1. La4AsPTe2 (space group Pmm2), -3% biaxial strain in the (001) plane, other dimensions held: HSE06 calculated electronic band gap 0.00 eV
2. C16H8N2 (space group P-1), at 1 GPa: LDA calculated electronic band gap 1.38 eV
3. Sc2YB2N5 (space group No. 160), P = 1.5 GPa: r2SCAN calculated electronic band gap 0.00 eV
4. Sc5AgS8 (space group No. 216), under biaxial strain of +1% in the (111) plane, other dimensions fixed: SevenNet-l3i5 (machine-learned potential) energy difference ΔE with respect to the unstrained lattice 2.177 meV atom⁻¹, ⟨σ_∥⟩ (tension positive) 1.529 GPa
5. MoBiF6 (space group R-3): MACE-MPA-0 (machine-learned potential) VRH shear modulus G 13.96 GPa, VRH Young's modulus 30.06 GPa, elastic tensor component C11 22.69 GPa, elastic tensor component C12 -5.82 GPa, elastic tensor component C13 13.77 GPa, elastic tensor component C33 55.15 GPa
6. ordered Ta0.5Nb0.5Rh3 (space group No. 123): HSE06 DOS within ~0.2 eV of E_F 0.343 states/eV per atom
7. CoIn8 (space group No. 189), (0001) in-plane biaxial strain of +0.75%: PBEsol cell volume per atom 23.0 Å³/atom
8. NbTiN (space group No. 129), same cell size and shape as NbCrN: r2SCAN DOS within ~0.2 eV of E_F 0.740 states/eV per atom, elastic tensor component C11 494.7 GPa, elastic tensor component C12 282.2 GPa, elastic tensor component C13 333.7 GPa, elastic tensor component C44 134.0 GPa